First-principles data

[r2SCAN] Ni4GaSn in #26: mean atomic volume = 12 Å^3/atom
[r²SCAN+rVV10] YTe2Se in Cmcm: mean atomic volume = 28 Å^3/atom